Calculations on Zn on Al's site next to a vacancy of O in alpha-Al2O3 (R-3c) (charge 0, spin 1/2, about C1 symmetry, nucleus: Zn with 4 O at 1.96 to 2.17 Å, part of the defect and with the most spin) with PBEsol on HSE06 geometries (remark: the isotropic part lacks core polarization) yield an isotropic ⁶⁷Zn hyperfine coupling a of 223 MHz and an axial ⁶⁷Zn hyperfine coupling b (A∥ = a + 2b) of 11.3 MHz.